First-principles data

ZnSnO2 [P4mm] by optB88-vdW -> theoretical band gap 1.6 eV
Sc2Nb2AuAg [P1], P1 atomic arrangement by PET-OMat-S (machine-learned potential) -> bulk modulus 102 GPa